Simulation summary

At the HSE level, LaYTaNbO8 in C2 (remark: doubtful) shows an average electron effective mass of 3.13 m0. According to HSE, the (010) surface of TiCoNi4Al4 in Cm (4.1 Å film) has an electronic DOS in a window of about ±0.2 eV centered on the Fermi energy of 0.451 states/eV per atom. According to GGA-PBEsol, Sn<sub>Nb</sub> in NbVO<sub>5</sub> in C2/m (substituted fraction x = 1/6) has a cell spin magnetic moment of 1 μB and a maximum local spin moment of 0.604 μB. According to r2SCAN+SOC, Mg<sub>2</sub>SeTe in P4/mmm has a directionally averaged hole effective mass (harmonic mean) of 0.352 m0. At the r²SCAN level, the (100) surface of SrRuSn3 in I4mm (9.6 Å film) shows a workfunction of 3.88 eV. At the SevenNet-0 (machine-learned potential) level, Nd<sub>2</sub>BiSb<sub>3</sub>O<sub>8</sub>I<sub>2</sub> in I4mm shows a polycrystalline transverse sound velocity of 1.898 km/s and a Debye temperature derived from elastic moduli of 237.4 K. According to HSE, Sc<sub>2</sub>C<sub>3</sub>N<sub>6</sub> in R-3c has a theoretical maximum gap around the Fermi energy of 4.713 eV and a theoretical HOMO-LUMO energy gap ΔE<sub>HL</sub> of 4.713 eV. According to r²SCAN, W<sub>V</sub> in zircon-type YVO<sub>4</sub> (substituted fraction x = 1/6) has an a-axis length of 7.147 angstrom, a cell parameter along the c axis of 6.360 angstrom and a relative variation of the volume per atom of 1.493 %. At the MACE-MPA-0 (machine-learned potential) level, neutral O<sub>i</sub> in SrBeAsH in P4/nmm (32-atom supercell, referenced to the pure elements) shows an energy of formation of -3.74 eV. At the DFT-LDA level, the (10-10) face of Cd<sub>3</sub>S<sub>2</sub>Se in P6<sub>3</sub>mc (10.9 Å thick film) shows a theoretical band-gap energy of 1.10 eV. At the HSE level, the (11-20) surface of VGe2 in P6222 (6.3 Å film) shows a theoretical band-gap energy of 0.00 eV. According to HSE, the (100) surface of RuWO5 in Pmma (9.6 Å film) (remark: doubtful: it includes the strain energy of another functional's geometry) has a surface energy per unit area of 0.95 J m-2. According to r²SCAN, the (11-20) face of Co<sub>5</sub>Pd<sub>3</sub> in R3m (5.2 Å thick film) has an electronic DOS in a window of about ±0.2 eV centered on the Fermi energy of 0.717 states/eV per atom, a spin polarization around the Fermi energy of -54.05 % and a maximum local spin moment of 2.243 μB. At the GGA-PBEsol level, Cu substituting for Pt (site 3 of 4) in Ti2Pt9Pd in P4/mmm (1 in 18) shows an energy of substitution of 0.48 eV. According to SCAN+rVV10, neutral Va<sub>As</sub> in AlB<sub>2</sub>PAs<sub>2</sub> in Imm2 (30-atom supercell, referenced to the pure elements) (remark: doubtful: it includes the strain energy of another functional's geometry) has an energy of formation of 4.64 eV. According to BEEF-vdW, the (10-10) surface of Sc3CuZn3Si2 in P-62m (22.1 Å film) has a workfunction of 3.66 eV.